Simulation summary

Q: What does r²SCAN give for SnMg<sub>3</sub>S<sub>4</sub> [P4/mmm, #123]?
A: The lowest optical-branch frequency at the BZ center (negative for an imaginary mode) is 70.04 cm^-1.

Task: estimate the GGA-PBEsol result for ordered Cd<sub>0.5</sub>Zn<sub>0.5</sub>Se [P-4m2, #115] (+2% biaxial strain parallel to (001), zero out-of-plane strain).
Answer: lowest optical-branch frequency at the BZ center (negative for an imaginary mode) 55.58 cm^-1

Q: What does GGA-PBEsol give for Rb2SeI4 [I4/mmm]?
A: The lowest optical-branch frequency at the BZ center (negative for an imaginary mode) is 20.84 cm^-1, the average high-frequency dielectric constant is 4.280 and the directionally averaged long-wavelength refractive index is 2.069.

Task: estimate the GGA-PBEsol result for Na<sub>2</sub>KPOS<sub>3</sub> [Cm, #8] (under 0.5 GPa pressure).
Answer: lowest optical-branch frequency at the BZ center (negative for an imaginary mode) 75.71 cm^-1, average high-frequency dielectric constant 3.530 and directionally averaged long-wavelength refractive index 1.879

Q: What does rVV10 give for Ca<sub>2</sub>SCl<sub>2</sub> [P-3m1, #164]?
A: The lowest optical-branch frequency at the BZ center (negative for an imaginary mode) is 91.73 cm^-1.

Q: What does r²SCAN give for Ga<sub>5</sub>B<sub>3</sub>As<sub>8</sub> [R3m, #160]?
A: The lowest optical-branch frequency at the BZ center (negative for an imaginary mode) is 37.96 cm^-1, the average lattice thermal conductivity at 300 K is 25.11 W m-1 K-1, the κ<sub>L</sub> (⊥ c, 300 K) is 27.49 W m-1 K-1, the κ<sub>L</sub>,c(300 K) is 20.35 W m-1 K-1 and the average lattice thermal conductivity of the isotopically pure crystal at 300 K is 25.74 W m-1 K-1.

Task: estimate the r²SCAN result for NiPdAg<sub>3</sub> [P2/m, #10] (under 4 GPa pressure) (remark: doubtful).
Answer: lowest optical-branch frequency at the BZ center (negative for an imaginary mode) 14.73 cm^-1

Q: What does GAM give for delta-SnAu (uniaxial [0001] strain of +1%, laterally clamped)?
A: The lowest optical-branch frequency at the BZ center (negative for an imaginary mode) is 47.82 cm^-1.

Q: What does SevenNet-l3i5 (machine-learned potential) give for WV<sub>4</sub>Zr [F-43m, #216] (under 9 GPa pressure)?
A: The lowest optical-branch frequency at the BZ center (negative for an imaginary mode) is 88.71 cm^-1.

Task: estimate the GGA-PBEsol result for TaVCO [P-6m2, #187].
Answer: lowest optical-branch frequency at the BZ center (negative for an imaginary mode) 56.74 cm^-1

Q: What does GGA-PBEsol give for Zn<sub>2</sub>Zr<sub>3</sub>Y<sub>2</sub> [R3m, #160]?
A: The lowest optical-branch frequency at the BZ center (negative for an imaginary mode) is 72.83 cm^-1.

Task: estimate the GGA-PBEsol result for CaSr<sub>3</sub>K<sub>2</sub>Rb<sub>2</sub>As<sub>4</sub> [Fmm2, #42].
Answer: lowest optical-branch frequency at the BZ center (negative for an imaginary mode) 29.21 cm^-1

Q: What does optB88-vdW give for Al<sub>5</sub>CoLa [P4/mmm, #123] (under 6 GPa pressure)?
A: The lowest optical-branch frequency at the BZ center (negative for an imaginary mode) is 119.0 cm^-1.

Q: What does GGA-PBEsol give for CdPb3S2Se2 [Pmm2]?
A: The lowest optical-branch frequency at the BZ center (negative for an imaginary mode) is 26.35 cm^-1.

Task: estimate the GGA-PBEsol result for Ta3NbMo2 [P4/mmm].
Answer: lowest optical-branch frequency at the BZ center (negative for an imaginary mode) 60.13 cm^-1

Task: estimate the GGA-PBEsol result for CuScMg [P-62m, #189].
Answer: lowest optical-branch frequency at the BZ center (negative for an imaginary mode) 112.4 cm^-1